Calculated properties

crystal & case & method & remark & reaction energy from separated reactants to separated products, best site found [eV] \\
\hline
hydroxylated α-cristobalite SiO₂(101) with 4.9 single silanols per nm² & reaction O-Hf(C5H5)(NMe2)2* + H → O-Hf(C5H5)(NMe2)* + HNMe2 (ligand's removal by a hydrogen atom; following O-H* + HfCp(NMe2)3 → O-Hf(C5H5)(NMe2)2* + HNMe2; the grafted Hf is bonded to one O of the surface), in-plane supercell area 1.63 nm² & rev-vdW-DF2//r2SCAN+rVV10 & not checked against measurements & -0.31 \\